Task: estimate the r2SCAN+rVV10 result for ordered SnSe0.5S0.5 (space group Pmc21, #26).
Answer: ΔE_f -0.49 eV per atom

Q: What does r²SCAN give for AgBe2GaS4 (space group I-42m)?
A: The atomic volume is 17.7 Å3/atom.

Task: estimate the r²SCAN result for B32 lithium aluminide.
Answer: bulk elastic modulus 50 GPa

Task: estimate the HSE06, intrinsic part, bands filled at 300 K result for Nb2Pd (space group Fmmm, #69).
Answer: σ_SH (HSE06) -103 ħ/e S/cm and collinear spin Hall conductivity from HSE06 with spins parallel to the spin current 145 ħ/e S/cm